Simulation summary

According to PET-MAD-S 1.6+D3(BJ) (machine-learned potential), monoclinic ordered GaAs0.2Sb0.8 in Cm, monoclinic has a shear modulus (VRH average) of 32.66 GPa, a Hill-averaged Young's modulus of 81.54 GPa, a Poisson's ratio (Hill) of 0.248, a theoretical Vickers hardness (H_v, empirical model) of 4.931 GPa, a polycrystalline longitudinal sound velocity of 4.185 km s⁻¹ and a transverse sound velocity v_t of the polycrystalline aggregate of 2.421 km s⁻¹. At the r2SCAN+D3(BJ)-ATM level, tetragonal NaBaSeF in P4/nmm, tetragonal shows a formation enthalpy of -2.66 eV/atom. At the PBEsol level, WC-type ruthenium monoboride shows an average DOS within approximately ±0.2 eV of the Fermi level of 0.271 states/eV per atom, an average Fermi velocity of 6.712 10⁵ m/s, a direction-averaged Drude plasma frequency of 5.880 eV, an in-plane Drude plasma frequency of 6.702 eV, an ω_p ∥ c of 3.725 eV and a (ρλ)_avg over directions of 10.43 10⁻¹⁶ Ω m². At the DD-r2SCANH level, tetragonal BaYO2Cl in P4mm, tetragonal shows a calculated bandgap of 6.01 eV.